## an O vacancy with added NH near the interface of amorphous SiO2 on amorphous InGaZnO4 (model 2), 2.3 Å into the amorphous InGaZnO4 from interface 1
HSE06 results
remark: one site in one model; the defect moves or rebonds away from this site; an unsure charge correction; a lower structure may be missing; the passivant doesn't stay bonded at the defect; includes a wider rearrangement of the stack; not checked against measurements
passivation reaction energy (negative if exothermic) exchanging atoms with N2 molecules and H2 molecules (Fermi level at mid-gap of amorphous InGaZnO4): 1.68 eV
passivation reaction energy (negative if exothermic) from NH3, releasing H2 (Fermi level at mid-gap of amorphous InGaZnO4): 2.79 eV

## O vacancy with added NH near the interface of amorphous Al2O3 on bixbyite In2O3(001), 0.0 Å away from interface 1, within the bixbyite In2O3
r2SCAN results
remark: one site in one model; not checked against measurements
passivation reaction energy (negative if exothermic) exchanging atoms with N2 molecules and H2 molecules (Fermi level at mid-gap of bixbyite In2O3): -0.68 eV
passivation reaction energy (negative if exothermic) from NH3, releasing H2 (Fermi level at mid-gap of bixbyite In2O3): 0.31 eV

## O vacancy with added NH near the interface of amorphous Al2O3 on amorphous InGaZnO4, 0.6 angstroms inside the Al2O3 (amorphous) from interface 1
HISS results
remark: one site in one model; a lower structure may be missing; the passivant doesn't stay bonded at the defect; not checked against measurements
passivation reaction energy (negative if exothermic) exchanging atoms with N2 molecules and H2 molecules (Fermi level at mid-gap of amorphous InGaZnO4): 2.50 eV
passivation reaction energy (negative if exothermic) from NH3, releasing H2 (Fermi level at mid-gap of amorphous InGaZnO4): 3.73 eV

## O vacancy with added NH near the interface of amorphous HfO2 on amorphous InGaZn4O7, 0.6 angstroms inside the InGaZn4O7 (amorphous) from interface 1
HSE06 results
remark: one site in one model; a nearby site is lower; a lower state of another sort isn't counted; includes a wider rearrangement of the stack; a lower structure may be missing; the passivant doesn't stay bonded at the defect; not checked against measurements
passivation reaction energy (negative if exothermic) exchanging atoms with N2 molecules and H2 molecules (Fermi level at mid-gap of amorphous InGaZn4O7): 0.76 eV
passivation reaction energy (negative if exothermic) from NH3, releasing H2 (Fermi level at mid-gap of amorphous InGaZn4O7): 1.87 eV